Calculated properties

PBEsol gives Zn2HfO4 (space group Imma) a formation energy from the elements of -2.27 eV per atom.
PBEsol predicts that LiAgS (space group Cmme) has a formation energy from the elements of -0.71 eV per atom.
LAK gives Ba2H3I (space group P-3m1) a formation energy from the elements of -1.10 eV per atom.
PBEsol predicts that LaMnCo2 (space group R-3m) has a formation energy from the elements of 0.05 eV per atom.
PBEsol predicts that SrNiAgZn2 (space group Cmcm) has a formation energy from the elements of -0.15 eV per atom.
r2SCAN+SOC predicts that yttrium hypocarbide (Y2C) (space group P6_3/mmc) has a formation energy from the elements of -0.44 eV per atom.
PET-OMat-S (machine-learned potential) predicts that Ti5Cu3 (space group P-4m2) has a formation energy from the elements of -0.04 eV per atom.
PET-OMat-S (machine-learned potential) predicts that Mg5Cu3 (space group Cmmm) has a formation energy from the elements of -0.04 eV per atom.
PBEsol predicts that Au2CuIn (space group I4/mmm) has a formation energy from the elements of -0.10 eV per atom.
SCAN+rVV10 predicts that Mg2InN (space group R-3m) has a formation energy from the elements of -0.65 eV per atom.
LDA gives MgRhPdGa (space group F-43m) a formation energy from the elements of -0.71 eV per atom.
HSE06 predicts that AlHfPtPd (space group F-43m) (remark: doubtful: it includes the strain energy of another functional's geometry) has a formation energy from the elements of -1.10 eV per atom.